Calculations on AuScGe (space group #186) with PBEsol, Reuss's bound at 300 K yield a Reuss bulk modulus at 300 K by PBEsol of 105.6 GPa.